crystal, space group, functional, result
CuGaMn2, I4/mmm, DFT-r2SCAN, "gain of a non-collinear order over the lowest collinear one 65.3 meV per magnetic atom; gain of a non-collinear order with the crystal held 59.9 meV per magnetic atom; gain of a non-coplanar order over the lowest flat or collinear one 0.0 meV per magnetic atom; gain of the lowest order found, collinear or not, over the try's own 65.3 meV per magnetic atom; angle between the nearest spins that lie on no one line 102 °; net moment per magnetic atom with spins free to turn 2.33 μB"
AlGeMn2, P4/mmm, DFT-r2SCAN, "gain of a non-collinear order over the lowest collinear one 58.3 meV per magnetic atom; gain of a non-collinear order with the crystal held 52.5 meV per magnetic atom; gain of a non-coplanar order over the lowest flat or collinear one 0.0 meV per magnetic atom; gain of the lowest order found, collinear or not, over the try's own 58.3 meV per magnetic atom; angle between the nearest spins that lie on no one line 86 °; net moment per magnetic atom with spins free to turn 0.00 μB"
HfMnN2, P3m1, r2SCAN+U, "gain of a non-collinear order over the lowest collinear one 20.1 meV per magnetic atom; gain of a non-collinear order with the crystal held 25.7 meV per magnetic atom; gain of a non-coplanar order over the lowest flat or collinear one 0.0 meV per magnetic atom; gain of the lowest order found, collinear or not, over the try's own 20.1 meV per magnetic atom; angle between the nearest spins that lie on no one line 120 °; net moment per magnetic atom with spins free to turn 0.00 μB"
CuFe2SnC2O4F12, C2/c, r2SCAN+rVV10, "gain of a non-collinear order over the lowest collinear one 7.9 meV per magnetic atom; gain of a non-collinear order with the crystal held 7.1 meV per magnetic atom; gain of a non-coplanar order over the lowest flat or collinear one 0.0 meV per magnetic atom; gain of the lowest order found, collinear or not, over the try's own 7.9 meV per magnetic atom; angle between the nearest spins that lie on no one line 122 °; net moment per magnetic atom with spins free to turn 1.22 μB"
MoO6V3, Ia-3, r2SCAN+U, "gain of a non-collinear order over the lowest collinear one 0.5 meV per magnetic atom; gain of a non-collinear order with the crystal held 1.6 meV per magnetic atom; gain of a non-coplanar order over the lowest flat or collinear one 0.0 meV per magnetic atom; gain of the lowest order found, collinear or not, over the try's own 1.7 meV per magnetic atom; angle between the nearest spins that lie on no one line 143 °; net moment per magnetic atom with spins free to turn 0.00 μB"
MnFe6In4GaO18, Pnnm, r2SCAN+U+rVV10, "gain of a non-collinear order over the lowest collinear one 12.0 meV per magnetic atom; gain of a non-collinear order with the crystal held 13.5 meV per magnetic atom; gain of a non-coplanar order over the lowest flat or collinear one 0.0 meV per magnetic atom; gain of the lowest order found, collinear or not, over the try's own 12.0 meV per magnetic atom; angle between the nearest spins that lie on no one line 127 °; net moment per magnetic atom with spins free to turn 0.42 μB"
Mn3Pd, P63/mmc, DFT (LDA), "gain of a non-collinear order over the lowest collinear one 45.4 meV per magnetic atom; gain of a non-collinear order with the crystal held 55.1 meV per magnetic atom; gain of a non-coplanar order over the lowest flat or collinear one 0.0 meV per magnetic atom; gain of the lowest order found, collinear or not, over the try's own 45.4 meV per magnetic atom; angle between the nearest spins that lie on no one line 120 °; net moment per magnetic atom with spins free to turn 0.00 μB"
CsFeO2, P21/c, r2SCAN+U, "gain of a non-collinear order over the lowest collinear one 13.8 meV per magnetic atom; gain of a non-collinear order with the crystal held 11.4 meV per magnetic atom; gain of a non-coplanar order over the lowest flat or collinear one 0.0 meV per magnetic atom; gain of the lowest order found, collinear or not, over the try's own 13.8 meV per magnetic atom; angle between the nearest spins that lie on no one line 136 °; net moment per magnetic atom with spins free to turn 0.00 μB"
CoY, I41/amd, DFT-r2SCAN, "gain of a non-collinear order over the lowest collinear one 0.0 meV per magnetic atom; gain of a non-collinear order with the crystal held 0.0 meV per magnetic atom; gain of a non-coplanar order over the lowest flat or collinear one 0.0 meV per magnetic atom; gain of the lowest order found, collinear or not, over the try's own 0.0 meV per magnetic atom; net moment per magnetic atom with spins free to turn 0.00 μB; magnetisation with spins free to turn 0.00 T"
LaMn2Si2, I4/mmm, DFT-r2SCAN, "gain of a non-collinear order over the lowest collinear one 45.6 meV per magnetic atom; gain of a non-collinear order with the crystal held 39.4 meV per magnetic atom; gain of a non-coplanar order over the lowest flat or collinear one 0.0 meV per magnetic atom; gain of the lowest order found, collinear or not, over the try's own 45.6 meV per magnetic atom; angle between the nearest spins that lie on no one line 110 °; net moment per magnetic atom with spins free to turn 1.98 μB"